Calculations on one Pb atom on free-standing graphene with a divacancy with RPBE on r2SCAN+rVV10 geometries (remark: not checked against measurements; the highest hop lies on one face, not in the crossing; leaving the opening costs more) yield an activation energy for penetration of the sheet from its lowest-energy site of 0.84 eV. With rev-vdW-DF2 on r2SCAN+rVV10 geometries, we obtain for single Y atom on freestanding pristine monolayer PtS₂ in the 1T phase (remark: not checked against measurements) an activation energy for penetration of the sheet from its lowest-energy site of 2.82 eV. Calculations on one gallium atom on an unsupported 1T-phase SnS₂ monolayer with one sulfur vacancy on the upper side with RPBE on r2SCAN+rVV10 geometries (remark: not checked against measurements) yield an activation energy for penetration of the sheet from its lowest-energy site of 2.14 eV. With rev-vdW-DF2 on r2SCAN+rVV10 geometries, we obtain for one Y atom on free-standing graphene with a four-atom hole (one C and its three neighbours) (remark: not checked against measurements; leaving the opening costs more) an activation energy for penetration of the sheet from its lowest-energy site of 0.76 eV. With r2SCAN+rVV10, we obtain for single Au adatom on a free-standing pristine InSe monolayer (remark: not checked against measurements; may not be converged) an activation energy for penetration of the sheet from its lowest-energy site of 1.55 eV. With HSE06+rVV10 on r2SCAN+rVV10 geometries, we obtain for isolated Mg atom on defective free-standing ML GaSe (one V_Se, upper face) (remark: not checked against measurements; leaving the opening costs more) an activation energy for penetration of the sheet from its lowest-energy site of 1.90 eV. With rev-vdW-DF2 on r2SCAN+rVV10 geometries, we obtain for one Re atom on free-standing monolayer 1H-MoS2 with two neighbouring empty S columns (remark: not checked against measurements; leaving the opening costs more) an activation energy for penetration of the sheet from its lowest-energy site of 1.86 eV. Calculations on a single Ti atom on unsupported pristine trigonal-prismatic (1H) monolayer MoS₂ at 6% equibiaxial tensile strain with r2SCAN+rVV10 (remark: not checked against measurements; may not be converged; the highest hop lies on one face, not in the crossing) yield an activation energy for penetration of the sheet from its lowest-energy site of 1.52 eV. With r2SCAN+rVV10, we obtain for one Rh atom on suspended single-layer 1H-MoSe₂ containing one Mo vacancy (remark: not checked against measurements; leaving the opening costs more) an activation energy for penetration of the sheet from its lowest-energy site of 4.14 eV. With HSE06+rVV10 on r2SCAN+rVV10 geometries, we obtain for isolated Mn atom on substrate-free 1T-SnS₂ single layer with a cross-layer S vacancy pair on nearest-neighbour top and bottom sites (remark: not checked against measurements; a lower state that displaces an atom of the sheet isn't counted) an activation energy for penetration of the sheet from its lowest-energy site of 2.25 eV. With r2SCAN+rVV10 on rev-vdW-DF2 geometries, we obtain for single Ru atom on freestanding 1H-NbS₂ monolayer with one S vacancy in the top S layer (remark: not checked against measurements; noisy, as this method makes the sheet falsely magnetic) an activation energy for penetration of the sheet from its lowest-energy site of 2.08 eV. Calculations on one Ni atom on free-standing pristine monolayer GaSe with RPBE on r2SCAN+rVV10 geometries (remark: not checked against measurements) yield an activation energy for penetration of the sheet from its lowest-energy site of 1.35 eV.